compound & symmetry & system & theory & remark & result \\
\hline
bare Ru(0001) & - & reaction Ru(tmm)(CO)3 → C7H5O3Ru* + H* (by C-H scission; Ru(tmm)(CO)3 = tricarbonyl(trimethylenemethane)ruthenium) at a full inhibitor layer of hexanethiol (bound by HexSH → C6H13S* + ½ H2; 5.7 per nm²), 1.57 nm² cell & optB88-vdW//r2SCAN+rVV10 & not checked against measurements; from a constrained structure, not a true saddle; the inhibitors move aside, over an unknown barrier & E_TS relative to the separated reactants 4.26 eV; surface reaction barrier starting from the adsorbed state 4.67 eV; change in transition-state energy on inhibition, inhibited minus uninhibited, most favourable site on each surface 6.98 eV \\
gas-phase reaction SiH3OC(CF3)(CHC(CF3)(O)) → SiH3OC(CF3)(CHCO) + CF3 & - & - & a collision-limit estimate on ωB97M(2)//PBE0-D3(BJ) with Lindemann falloff & not checked against measurements & common logarithm of an upper bound to k in s⁻¹ at 300 °C, N2 bath gas at 100 Pa -11.0 \\
monoclinic (P21/c) Hf0.5Zr0.5O2 with Ti on 25% of the cation sites & - & stress-free, one quasi-random Hf12Zr12Ti8O64 cell & DFT-LDA & not checked against measurements & shortest edge length of the pseudo-cubic unit cell 4.985 Å; b_pc (a_pc ≤ b_pc ≤ c_pc) 5.088 Å; max(a_pc, b_pc, c_pc) 5.175 Å \\
amorphous form of InGaZnO4 & - & Zn atom (bonded to 3 O; to 4 O without the defect; 1.90 Å from the defect) at an O vacancy (charge 0; the missing O was bonded to 1 In, 1 Ga and 1 Zn; nearest metals In at 1.8 Å, Zn at 1.9 Å, Ga at 2.3 Å, In at 2.9 Å and In at 3.5 Å) & LAK on r2SCAN geometries & such values missed their lab check; a learned potential made the glass & C_Q(⁶⁷Zn) 26.8 MHz \\
gaseous SiCl2(OtBu)⁻ & - & singlet, anion of: (tert-butoxo)dichlorosilicon & ωB97X-D3(BJ) & - & Si–Cl interatomic distance (central atom to ligand) 2.257 Å; Si-O internuclear distance 1.677 Å; angle between two Si–Cl bonds 95 deg; angle subtended at Si by Cl and O 101 deg \\
amorphous mixed oxide of indium, gallium and zinc in the atomic proportions 3:1:2 & - & In atom (neighbours O at 2.02, 2.04, 2.05 and 2.08 Å; nearest metal Zn at 3.01 Å; 3.99 Å from the defect) at an O vacancy (charge +1; the missing O was bonded to 1 In, 2 Ga and 1 Zn; nearest metals In at 1.8 Å, Ga at 2.1 Å, Zn at 2.1 Å, Ga at 2.2 Å and In at 3.8 Å) & HSE06 on r2SCAN geometries & a learned potential made the glass; it may ionize in a larger cell; this form is never the stable one in HSE06 & local s spin magnetization inside the PAW sphere 0.003 electrons; p spin population ρ_p inside the atom's PAW sphere 0.001 electrons; local d spin magnetization in the PAW sphere 0.000 electrons \\
gas-phase reaction Te(tBu)2 + NH3 → Te(tBu)(NH2) + isobutane & - & - & ωB97M(2)//PBE0-D3(BJ) & not checked against measurements; the barrier from the reactants' complex may be much higher & enthalpy of activation at 298 K (one step, relative to separated reactants) 244.6 kJ/mol \\
amorphous TiO2 with 4.1 OH per nm² & - & reaction SiMe2(NMe2)2 → SiMe2(NMe2)* + NMe2* (SiMe2(NMe2)2 = bis(dimethylamino)dimethylsilane), 1.46 nm² cell, gas at 10 Pa & transition-state theory on rev-vdW-DF2//r2SCAN+rVV10 & this method missed its lab check on sticking probabilities; a lower path may exist; one patch of a glass that a learned potential made; with estimated vibrations & common logarithm of the forward reaction rate coefficient (per second, from the adsorbed state) at 250 °C 0.9 \\
Nb7B6C3 & Cmmm, #65 & DFT-r2SCAN optimised structure, a_0 < c_0 < b_0 & r2SCAN+SOC & - & ρ₀λ product along a (constant mean free path approximation) 19.6 ×10⁻¹⁶ Ω m²; ρλ along the b axis at constant λ 50.9 ×10⁻¹⁶ Ω m²; ρ₀λ product along c (constant mean free path approximation) 20.6 ×10⁻¹⁶ Ω m²; ρλ (constant λ, from direction-averaged σ) 25.2 ×10⁻¹⁶ Ω m² \\
manganese impurity at the Σ5 (310)[001] symmetric tilt boundary in fcc copper & - & dopant on Cu site, 2.47 dopant atoms/nm² & DFT (PBEsol) & - & local magnetic moment on the Mn solute 3.85 μB \\
interstitial Cu atom in a-SiOₓ (x = 1.75) & - & ground-state site in each structural model, averaged over models & PBEsol on r2SCAN geometries & not checked against measurements; the glass is a bond-switching model; charge or spin leaves the guest in some cells; inside a band & E(+2/+1) - E_VBM -0.83 eV \\
monoclinic (P21/c) ZrO2 with Bi on 12.5% of the cation sites and compensating vacancies on 3.12% of the O sites & - & stress-free, one quasi-random Zr28Bi4O62 cell & HSE06 hybrid DFT & - & average low-frequency dielectric constant at constant strain 21.7; smallest principal component of the clamped static dielectric tensor 18.3; intermediate principal static dielectric constant (strain-clamped) 22.0; largest principal static dielectric constant at fixed strain 24.9 \\
NiAs-type ScTe & P6_3/mmc, #194 & relaxed using the r2SCAN functional & r2SCAN + Boltzmann transport with a constant mean free path & this method missed its lab check; without dispersion, so weakly bound layers or chains may lie too far apart; so anisotropic that a polycrystal's value can lie far from the mean & ordinary Hall coefficient R_0 at 295 K in a weak field parallel to a (negative for electron-like carriers) -2.46 ×10⁻¹⁰ m³/C; ordinary weak-field Hall coefficient at 295 K with the field along the c axis (negative for electron-like carriers) 10.6 ×10⁻¹⁰ m³/C; directional mean of the ordinary Hall coefficient for ω_cτ ≪ 1 at 295 K (R_H < 0 for electrons) 1.88 ×10⁻¹⁰ m³/C \\
Ti-substituted Pca2₁ ZrO2, 6.25% of cation sites & - & (111) thin film under -1% epitaxial strain, equal biaxial, one Zr30Ti2O64 SQS supercell, single-domain, Cartesian 1 along the longest lattice vector of the polar cell, 3 along +P with fluorite as the zero of polarization & DFT (PBEsol) & not checked against measurements & stress-form piezoelectric constant (e33) -1.90 C/m2; stress-form piezoelectric constant (e31) -1.81 C/m2; stress-form piezoelectric constant (e32) -2.11 C/m2; stress-form piezoelectric constant (e15) -0.34 C/m2; stress-form piezoelectric constant (e24) 0.82 C/m2 \\
gas-phase dissociative electron attachment e⁻ + GaH2(OSiMe3) → GaH(OSiMe3) + H⁻ & - & - & CCSD(T)//ωB97X-D3(BJ) & not checked against measurements & 0 K thermochemical limit for the reaction 2.65 eV \\
Ta & Im-3m, #229 & under (110)[1-11] shear, all other stress components relaxed & r2SCAN meta-GGA & the structure may change to another form before the highest stress & shear component of the Cauchy stress at an imposed shear strain of 12.2% 5.14 GPa; shear component of the Cauchy stress at an imposed shear strain of 14% 5.40 GPa; shear component of the Cauchy stress at an imposed shear strain of 17.5% 6.69 GPa; shear component of the Cauchy stress at an imposed shear strain of 21% 7.46 GPa; shear component of the Cauchy stress at an imposed shear strain of 22.8% 7.42 GPa; shear component of the Cauchy stress at an imposed shear strain of 24.5% 6.89 GPa \\